monoclinic GaMnLa₂O₆ (space group P2₁/c, No. 14) by r²SCAN+rVV10 → cell volume per atom 11.9 Å3/atom